First-principles data

zinc metagermanate (C2/c, #15); r2SCAN; r.m.s. amplitude of vibration of oxygen parallel to the a axis at 298 K 0.086 angstrom; b-axis RMS displacement of O at 298 K 0.086 angstrom; O c-axis RMS displacement at 298 K 0.082 angstrom